Simulation summary

formula; space group; method; calculated excess of the least direct gap over the band gap by G0W0 with spin-orbit coupling [eV]
AgZn2InTe4; I-42m; G0W0 from r2SCAN (with r2SCAN's spin-orbit coupling added); 0.00
sphalerite-type cadmium telluride; -; G0W0 from r2SCAN (with r2SCAN's spin-orbit coupling added); 0.00
chalcopyrite LiInTe2; I-42d; G0W0 from r2SCAN (with r2SCAN's spin-orbit coupling added); 0.00